Sc2Ir5B4 (space group Fmmm) by DFT (r2SCAN) -> Drude plasma frequency 3.38 eV, Fermi velocity vF (rms) 4.34 ×10⁵ m/s, ρ·λ 20.0 ×10⁻¹⁶ Ω m², minimum plasma frequency 2.94 eV, maximum Drude plasma frequency 3.91 eV, ρλ product along the best axis 14.8 ×10⁻¹⁶ Ω m²
ordered ScSe0.25S0.75 (space group Pm-3m) by DFT (r2SCAN) -> selenium electric field gradient (Vzz) 0.00 ×10²¹ V/m², sulfur electric field gradient (Vzz) 0.02 ×10²¹ V/m²
FeB2O4 (space group P-1) by r2SCAN+U shifted to the HSE06 gap -> long-wavelength index of refraction 1.80, ε∞ 3.25, refractive index n (λ = 589 nm) 1.82, long-wavelength birefringence 0.011, birefringence at 589 nm 0.012, Abbe number (νd) 53
Cu3TiF8 (space group P1) by r2SCAN+U -> V/N 12.8 Å³/atom